Within transition-state theory with Eckart tunneling on PW6B95-D3(BJ)//ωB97X-D3(BJ), the protolysis reaction HfI4(g) + CH3CH(CH3)OH(g) → Hf(CH3CH(CH3)O)I3(g) + HI(g) (remark: the same calculation in ωB97M-V missed its lab check on rates) is found to have a log₁₀ of the rate coefficient in cm³ molecule⁻¹ s⁻¹ at 100 °C in the high-pressure limit of -14.6, a log₁₀ of the rate coefficient in cm³ molecule⁻¹ s⁻¹ at 200 °C in the high-pressure limit of -14.7, a log₁₀ of the rate coefficient in cm³ molecule⁻¹ s⁻¹ at 300 °C in the high-pressure limit of -14.7 and a log₁₀ of the rate coefficient in cm³ molecule⁻¹ s⁻¹ at 400 °C in the high-pressure limit of -14.6. Within r2SCAN+rVV10//rev-vdW-DF2, the reaction Ir(hfac)(CO)2(g) + 5/2 H2(g) + 5 O2(g) → Ir(s) + 7 CO2(g) + 6 HF(g) (hfac: hexafluoroacetylacetonate) (remark: this method missed its lab check, putting depositions too far uphill) is found to have a ΔE_elec of reaction of -24.09 eV, a ΔG_rxn (200 °C, each gas at 1 bar) of -26.87 eV, a ΔG_rxn (300 °C, each gas at 1 bar) of -27.51 eV and a ΔG_rxn (400 °C, each gas at 1 bar) of -28.15 eV. An O atom (bonded to 1 In, 2 Ga and 1 Zn; 3.86 Å from the defect) at interstitial H (charge -1; as H on metal; nearest metals Ga at 1.7 Å, Ga at 1.9 Å, Ga at 2.8 Å, Ga at 2.9 Å and In at 3.3 Å) in amorphous indium gallium zinc oxide with an atomic ratio of In:Ga:Zn = 3:2:1 was studied in r2SCAN (remark: not checked against measurements; a learned potential made the glass; usually not the lowest form at this charge; without the cell's charged background, about 0.2 eV higher per unit of positive charge; with the core hole its sign may differ), where its initial-state O 1s core-level binding energy shift relative to the O average in the defect-free film equals 0.20 eV and its initial-state O 1s core-level shift (CLS) from the same atom's binding energy in the pristine structure equals -0.26 eV. Within HSE06 ΔSCF, an O atom (bonded to 2 Si at 1.55 to 1.68 Å with an angle of 146°; 2.4 Å from the defect's centre; 6.4 Å into the amorphous SiO2 from the other interface) at an O vacancy (charge +2; 5.9 Å into the amorphous SiO2 from the interface) in a stack of non-crystalline Al2O3 layer over a non-crystalline SiO2 underlayer (remark: atoms' shifts narrowly missed their lab check; one small model of the interface) is found to have a change in the same atom's O 1s binding energy on introducing the defect of 3.35 eV. Within ωB97M-V//ωB97X-D3(BJ), the gas-phase insertion reaction of GeH2 with WOCl4 giving WO(GeH2Cl)Cl3 (remark: this method missed its lab check on transition metals' reaction enthalpies) is found to have a ΔH_rxn at 298 K of -175.3 kJ mol⁻¹, a molar Gibbs energy change on reaction at 100 °C and a pressure of 1 bar of -121.0 kJ mol⁻¹, a molar Gibbs energy change on reaction at 200 °C and a pressure of 1 bar of -105.9 kJ mol⁻¹, a molar Gibbs energy change on reaction at 300 °C and a pressure of 1 bar of -90.8 kJ mol⁻¹ and a molar Gibbs energy change on reaction at 400 °C and a pressure of 1 bar of -75.7 kJ mol⁻¹. cleavage of SiCl4* into SiCl3* and Cl* on CoSi(100) with Co/Si termination and 6.8 preadsorbed Cl per nm² (surface cell area 1.17 nm²) was studied in RPBE//rev-vdW-DF2 (remark: the surface itself rearranges; the layer rearranges into a higher form than its reference, and a lower one may exist; DFT didn't follow the whole path), where its apparent activation barrier, referenced to the gas-phase reactant equals 3.57 eV. Within PBEsol on r2SCAN+rVV10 geometries, perovskite CaTiO3 with 4 Pb for Ca in 8 formula units (one quasi-random cell, stress-free, space group P42mc, pseudocubic axes a ≤ b ≤ c) (remark: not checked against measurements; functionals give different forms of the perovskite cell; one mode may be slightly unstable) is found to have an average BEC of Ti along a of 6.17 e, a bb component of the Born effective charge tensor averaged over Ti sites of 6.17 e, an average c-axis Born charge of titanium of 4.71 e, an average BEC of O along a of -3.06 e, a bb component of the Born effective charge tensor averaged over O sites of -3.06 e and an average c-axis Born charge of oxygen of -2.62 e. A C atom (in a molecule with no bond to the surface; bonded to H and 2 C; one of 5 alike) of intact adsorbed PhSH on amorphous SiO2 with 4.1 OH groups/nm² (adsorbed at a surface density of 0.69 × 10¹⁴ per cm²) was studied in r2SCAN ΔSCF on r2SCAN+rVV10 geometries (remark: not checked against measurements; one small patch, and a learned potential made the glass; the surface is metastable, as it has a lower form), where its core-level C 1s binding-energy shift (relative to C bonded to H and 2 C in gaseous PhSH, a mean over 5 such atoms) equals -0.64 eV, its initial-state part of the C 1s shift (relative to C bonded to H and 2 C in gaseous PhSH, a mean over 5 such atoms) equals 0.12 eV and its final-state (screening) part of the C 1s shift (relative to C bonded to H and 2 C in gaseous PhSH, a mean over 5 such atoms) equals -0.76 eV. the oxidative addition reaction RhH(PF3)3 + NH3 → RhH2(NH2)(PF3)3 in the gas phase was studied in ωB97X-D3(BJ) (remark: a species has a lower, rearranged form; a species is a high-lying triplet, not what would really form), where its charge on the rhodium centre in the product by Hirshfeld partitioning equals 0.04 e. Within PBE0-D3(BJ)//ωB97X-D3(BJ), gaseous SeCl(NHtBu) (name: (tert-butylamido)chloroselenium) (remark: not checked against measurements) is found to have an IE_v of 8.51 eV, an AEA (anion consists of loosely bound fragments) of 1.80 eV and a vertical detachment energy (VDE) of the anion as a loosely bound fragment complex of 3.78 eV. Interstitial As in ZnTe (F-43m) was studied in DD-RSH-CAM (remark: a lower state may be missing; spin-orbit coupling matters here, and is left out; a charge may not be stable; this method missed its lab check), where its (3+/+) transition level above the valence band equals 0.13 eV and its (3+/+) transition level below the conduction band equals 2.68 eV. Within HSE06 on r2SCAN+rVV10 geometries, wurtzite GaN co-doped with Sr (8.33% of cation sites) and Ge (8.33% of cation sites) (unstressed, one Ga40Sr4Ge4N48 SQS, +P to −P along the lowest unconstrained path located, 48 f.u. switched) (remark: not checked against measurements) is found to have a switching barrier Eb of 81.1 meV per formula unit.